Calculated properties

With rev-vdW-DF2+SOC, we obtain for TiSi2C3 (P3m1, trigonal) a hole mass (harmonic mean over directions) of 0.747 m_e.
With MS-B86bl, we obtain for 2H-YCuO2 (P63/mmc) (+1.6% uniaxial strain along [0001]) a volume of 15.8 Å³ per atom.
Calculations on intermetallic TaMn2 (I4/mmm, tetragonal) with r²SCAN yield a density of states within about 0.2 eV of the Fermi level of 1.269 states/eV per atom and a mean Fermi velocity of 2.709 10⁵ m/s.
Calculations on TiPd4 (I4/m) with DFT-LDA yield a density of states within about 0.2 eV of the Fermi level of 1.020 states/eV per atom.